Simulation summary

| formula | symmetry | case | functional | calculated band gap E_g [eV] |
|---|---|---|---|---|
| Na2LaTlI6 | R3 | at 1 GPa | GGA-PBEsol | 2.7 |